Calculated properties

r²SCAN on HSE06 geometries gives As on Si's site next to S on Si's site in diamond cubic Si (Fd-3m) (charge 0, spin 1/2, about Cs symmetry, nucleus: S with 3 Si at 2.28 to 2.31 Å, part of the defect, 2.3 Å from the atom with the most spin) (remark: the cell is far too small for this state; the isotropic part lacks core polarization) an A_iso(³³S) of 152 MHz and an anisotropic ³³S hyperfine parameter b (A∥ = a + 2b) of 1.95 MHz.